| crystal | symmetry | system | method | remark | result |
|---|---|---|---|---|---|
| Ta (tantalum) | Im-3m, cubic | uniaxial [111] strain of +1.2% | AM05+SOC | - | average DOS within approximately ±0.2 eV of the Fermi level 1.378 states/eV per atom; average electron speed at the Fermi level 5.847 10⁵ m/s; E_strain 1.358 meV atom⁻¹; axial stress under uniaxial loading (tensile positive) 2.249 GPa |
| Ca2PbCl6 | C2/m | - | rVV10 | - | computed band-gap energy 3.61 eV |
| Ca2MgCo2 | Immm, orthorhombic | lattice fixed to that of Ca2MgRh2 | SevenNet-0 (machine-learned potential) | doubtful: it relaxed to a cell whose proportions differ from the given one's by over 8% | lowest zone-center optical phonon frequency (negative if imaginary) 108.6 cm^-1 |
| ordered AlAs0.4Sb0.6 | Imm2, orthorhombic | - | PBEsol | - | lowest zone-center optical phonon frequency (negative if imaginary) 55.92 cm^-1; average lattice thermal conductivity at 300 K 27.19 W m-1 K-1; isotropic average of the lattice thermal conductivity tensor at 300 K in the absence of isotopic disorder 27.57 W m-1 K-1 |
| KRb2YI6 | R-3 | - | HSE06 | - | formation enthalpy -1.73 eV atom⁻¹ |
| KRbBi2S4 | C2, monoclinic | - | r2SCAN | - | V/N 31.9 Å³/atom |
| Pb4S2SeTe | C2/m, monoclinic | - | HSE06 | - | computed min. direct gap 0.955 eV |
| Ga2Al4P3As3 | P3m1, trigonal | - | GFN1-xTB (tight binding) | - | C44 26.69 GPa; Voigt-Reuss-Hill Poisson ratio ν_VRH 0.286; Vickers hardness HV from an empirical formula 5.030 GPa; polycrystalline longitudinal sound velocity 5.582 km/s; transverse wave speed cT in a polycrystalline solid 3.058 km/s; Debye temperature from elastic constants 362.5 K |
| Zr2TiSSe5 | Cm | - | vdW-DF-cx | doubtful: it includes the strain energy of another functional's geometry | formation enthalpy -1.33 eV atom⁻¹ |
| BaPb2SrO4 | Cmmm, orthorhombic | - | mBJ | doubtful | conduction-band effective mass 0.25 mₑ |
| Ga4PAsSb2 | Pmm2, orthorhombic | - | AM05 | without LO-TO splitting | maximum zone-center phonon frequency (no LO-TO splitting) 321 cm^-1 |
| V2Mo3 | R-3m, rhombohedral | - | PBEsol | - | V/N 14.3 Å³/atom |